According to PET-OMat-S (machine-learned potential), MnCo2Pb [Fm-3m] has a Voigt–Reuss–Hill shear modulus of 60.52 GPa, a VRH Young's modulus of 158.4 GPa, a single-crystal elastic constant C11 of 187.9 GPa, a single-crystal elastic constant C12 of 112.9 GPa, a single-crystal elastic constant C44 of 83.39 GPa and a ν_H of 0.308.

At the PET-OMat-S (machine-learned potential) level, TiMo6 [R-3m] shows a Voigt–Reuss–Hill shear modulus of 89.88 GPa, a VRH Young's modulus of 238.5 GPa, a single-crystal elastic constant C11 of 343.4 GPa, a single-crystal elastic constant C12 of 165.8 GPa, a single-crystal elastic constant C13 of 180.7 GPa and a single-crystal elastic constant C33 of 326.6 GPa.

According to PET-OMat-S (machine-learned potential), Ta2NiAl3 [R-3m] has a Voigt–Reuss–Hill shear modulus of 114.2 GPa, a VRH Young's modulus of 279.2 GPa, a single-crystal elastic constant C11 of 308.0 GPa, a single-crystal elastic constant C12 of 72.61 GPa, a single-crystal elastic constant C13 of 103.3 GPa and a single-crystal elastic constant C33 of 338.0 GPa.

At the LDA level, ordered InP0.5As0.5 [I-42d] shows a Voigt–Reuss–Hill shear modulus of 30.55 GPa, a VRH Young's modulus of 79.16 GPa, a single-crystal elastic constant C11 of 91.29 GPa, a single-crystal elastic constant C12 of 51.14 GPa, a single-crystal elastic constant C13 of 51.28 GPa and a single-crystal elastic constant C33 of 90.90 GPa.

According to PBEsol, SrCaHf3O8 [Cm] has a Voigt–Reuss–Hill shear modulus of 51.28 GPa, a VRH Young's modulus of 134.5 GPa, a highest zone-center phonon frequency of the computed cell of 648.4 1/cm, a mixing energy relative to Ca2Hf3O8 and Sr2Hf3O8 in the C2/m structure of 4.007 meV/atom, a ν_H of 0.311 and a polycrystalline longitudinal elastic wave velocity v_l of 5.167 km/s.

According to SevenNet-l3i5 (machine-learned potential), Hf2ZrN4 [C2/m] has a Voigt–Reuss–Hill shear modulus of 98.49 GPa, a VRH Young's modulus of 248.8 GPa, a highest zone-center phonon frequency of the computed cell of 679.9 1/cm, a mixing energy relative to Hf3N4 and Zr3N4 in the C2/m structure of -3.550 meV/atom, a ν_H of 0.263 and a polycrystalline longitudinal elastic wave velocity v_l of 5.880 km/s.

According to PET-OMat-S (machine-learned potential), Sc4Pd3PtBi4 [P-43m] has a Voigt–Reuss–Hill shear modulus of 39.73 GPa, a VRH Young's modulus of 103.1 GPa, a single-crystal elastic constant C11 of 126.2 GPa, a single-crystal elastic constant C12 of 64.33 GPa, a single-crystal elastic constant C44 of 46.98 GPa and a ν_H of 0.298.

According to SevenNet-0 (machine-learned potential), K2PdSe2 [Cmc2_1] has a Voigt–Reuss–Hill shear modulus of 10.53 GPa, a VRH Young's modulus of 27.58 GPa, a ν_H of 0.310, a polycrystalline longitudinal elastic wave velocity v_l of 3.112 km/s, a polycrystalline transverse sound velocity of 1.633 km/s and a θ_D^el of 177.3 K.

According to PBEsol, Ba4Se2BrCl3 [Cm] has a Voigt–Reuss–Hill shear modulus of 13.94 GPa, a VRH Young's modulus of 36.72 GPa, a ν_H of 0.317, a polycrystalline longitudinal elastic wave velocity v_l of 3.433 km/s and a polycrystalline transverse sound velocity of 1.776 km/s.

At the SevenNet-0 (machine-learned potential) level, Nb2IrCu [P4/mmm] (remark: doubtful: it relaxed to a cell whose proportions differ from the given one's by over 8%) shows a Voigt–Reuss–Hill shear modulus of 21.94 GPa, a VRH Young's modulus of 62.16 GPa, a single-crystal elastic constant C11 of 140.6 GPa, a single-crystal elastic constant C12 of 98.03 GPa, a single-crystal elastic constant C13 of 126.1 GPa and a single-crystal elastic constant C33 of 186.3 GPa.

At the PBEsol level, Sn4AsBr5 [C2/m] shows a Voigt–Reuss–Hill shear modulus of 6.60 GPa, a VRH Young's modulus of 16.85 GPa, a highest zone-center phonon frequency of the computed cell of 160.5 1/cm, a ν_H of 0.277, a polycrystalline longitudinal elastic wave velocity v_l of 2.115 km/s and a polycrystalline transverse sound velocity of 1.175 km/s.

At the PET-MAD-S 1.6 (machine-learned potential) level, Al2BNP2 [Cm] shows a Voigt–Reuss–Hill shear modulus of 85.66 GPa, a VRH Young's modulus of 209.9 GPa, a ν_H of 0.225, a H_V (empirical estimate) of 12.93 GPa, a polycrystalline longitudinal elastic wave velocity v_l of 9.277 km/s and a polycrystalline transverse sound velocity of 5.526 km/s.

According to PET-OMat-S (machine-learned potential), MgLu2N [P6_3/mmc] has a Voigt–Reuss–Hill shear modulus of 31.95 GPa, a VRH Young's modulus of 81.81 GPa, a single-crystal elastic constant C11 of 130.2 GPa, a single-crystal elastic constant C12 of 41.86 GPa, a single-crystal elastic constant C13 of 25.28 GPa and a single-crystal elastic constant C33 of 116.2 GPa.

At the PBEsol level, BaCaPI [R3m] shows a Voigt–Reuss–Hill shear modulus of 17.82 GPa, a VRH Young's modulus of 45.11 GPa, a single-crystal elastic constant C11 of 59.05 GPa, a single-crystal elastic constant C12 of 19.08 GPa and a single-crystal elastic constant C13 of 20.72 GPa.

When CoAl (Pm-3m) is measured, the Young's modulus is 294 GPa (B2). At the PET-OMAD-S (machine-learned potential) level, β-CoAl shows a Voigt–Reuss–Hill shear modulus of 114.3 GPa, a VRH Young's modulus of 283.0 GPa, a single-crystal elastic constant C11 of 287.0 GPa, a single-crystal elastic constant C12 of 126.5 GPa, a single-crystal elastic constant C44 of 144.9 GPa and a highest zone-center phonon frequency of the computed cell of 363.3 1/cm.

According to PET-OMAD-S (machine-learned potential), half-Heusler LiMgN has a Voigt–Reuss–Hill shear modulus of 81.61 GPa, a VRH Young's modulus of 193.5 GPa, a single-crystal elastic constant C11 of 267.9 GPa, a single-crystal elastic constant C12 of 19.82 GPa, a single-crystal elastic constant C44 of 61.28 GPa and a ν_H of 0.185.

According to SevenNet-0 (machine-learned potential), BaPbCl4 [P4/mmm] has a Voigt–Reuss–Hill shear modulus of 8.75 GPa, a VRH Young's modulus of 23.97 GPa, a single-crystal elastic constant C11 of 42.04 GPa, a single-crystal elastic constant C12 of 28.19 GPa, a single-crystal elastic constant C13 of 20.53 GPa and a single-crystal elastic constant C33 of 53.23 GPa.

At the PBEsol level, TaAs [I41md] shows a Voigt–Reuss–Hill shear modulus of 99.66 GPa, a VRH Young's modulus of 254.7 GPa, a single-crystal elastic constant C11 of 307.8 GPa, a single-crystal elastic constant C12 of 168.8 GPa, a single-crystal elastic constant C13 of 132.5 GPa and a single-crystal elastic constant C33 of 255.9 GPa.

At the PET-OMAD-S (machine-learned potential) level, Sc2AgGa [P4/mmm] shows a Voigt–Reuss–Hill shear modulus of 34.24 GPa, a VRH Young's modulus of 90.39 GPa, a single-crystal elastic constant C11 of 145.5 GPa, a single-crystal elastic constant C12 of 30.73 GPa, a single-crystal elastic constant C13 of 72.62 GPa and a single-crystal elastic constant C33 of 110.9 GPa.

According to PBEsol, K2RbTlI4 [P2/m] has a Voigt–Reuss–Hill shear modulus of 5.97 GPa, a VRH Young's modulus of 15.57 GPa, a ν_H of 0.303, a polycrystalline longitudinal elastic wave velocity v_l of 2.257 km/s and a polycrystalline transverse sound velocity of 1.200 km/s.

According to SevenNet-l3i5 (machine-learned potential), La6GaFeO2 [Fm-3m] (remark: not the ground state) has a Voigt–Reuss–Hill shear modulus of 16.91 GPa, a VRH Young's modulus of 46.20 GPa, a highest zone-center phonon frequency of the computed cell of 302.5 1/cm, a ν_H of 0.366, a polycrystalline longitudinal elastic wave velocity v_l of 3.545 km/s and a polycrystalline transverse sound velocity of 1.627 km/s.

According to PET-MAD-S 1.6 (machine-learned potential), ordered Sc0.5In0.5N [I4_1/amd] has a Voigt–Reuss–Hill shear modulus of 119.1 GPa, a VRH Young's modulus of 296.6 GPa, a single-crystal elastic constant C11 of 326.1 GPa, a single-crystal elastic constant C12 of 124.0 GPa, a single-crystal elastic constant C13 of 135.6 GPa and a single-crystal elastic constant C33 of 307.3 GPa.

According to PET-MAD-S 1.6 (machine-learned potential), Y3Sc2InN6 [P4/mmm] has a Voigt–Reuss–Hill shear modulus of 121.5 GPa, a VRH Young's modulus of 291.7 GPa, a single-crystal elastic constant C11 of 334.6 GPa, a single-crystal elastic constant C12 of 74.56 GPa, a single-crystal elastic constant C13 of 83.66 GPa and a single-crystal elastic constant C33 of 307.9 GPa.

According to PBEsol, HgCd3STe3 [P3m1] has a Voigt–Reuss–Hill shear modulus of 13.62 GPa, a VRH Young's modulus of 37.04 GPa, a single-crystal elastic constant C11 of 62.54 GPa, a single-crystal elastic constant C12 of 36.83 GPa, a single-crystal elastic constant C13 of 31.24 GPa and a single-crystal elastic constant C33 of 73.65 GPa.